We ran HSE on the (11-20) surface of Zn5Se3Te2 (space group R3m) (6.2 Å film) and found that its computed E$_g$ (direct) is 2.717 eV.
We ran PET-OMat-S (machine-learned potential) on the V$_\text{Cr}^{0}$ defect in Ti$_2$Cr$_2$CN$_3$ (space group R$\bar{3}$m) (32-atom cell, chemical potentials of the pure elements) and found that its defect formation energy is 1.6 eV.
When the K$_\text{Nb}$ defect in pyrochlore calcium pyroniobate (1 of 8 replaced) is calculated with HSE (remark: doubtful: it includes the strain energy of another functional's geometry), the ΔE$_{sub}$ is 13.7 eV.
When the V$_\text{O}^{0}$ defect (site 3 of 6) in ordered Hf$_{0.75}$Zr$_{0.25}$O$_2$ (space group Pmm2) (24-atom cell, chemical potentials of the pure elements) is calculated with r²SCAN, the defect formation energy is 6.7 eV.